Q: What does LAK on r2SCAN geometries give for an O atom (neighbours Zn at 1.94 Å (which has 5 O), Ga at 2.00 Å (5 O), Zn at 2.05 Å (4 O), In at 2.11 Å (6 O); 2.43 Å from the defect) at interstitial H (charge -1; as H on metal; nearest metals Zn at 1.7 Å, Ga at 1.9 Å, In at 3.0 Å, In at 3.3 Å and Zn at 3.4 Å) in InGaZnO4 (amorphous) (remark: such values missed their lab check; a learned potential made the glass; usually not the lowest form at this charge)?
A: The quadrupole coupling C_Q of ¹⁷O is -2.13 MHz and the field-gradient asymmetry η is 0.74.